Computed values

| crystal | symmetry | system | method | volume [Å³/atom] |
|---|---|---|---|---|
| ordered HgGeP₀.₅As₁.₅ | P1 | C2 order with 50% unlike pairs | DFT-PBEsol | 24.4 |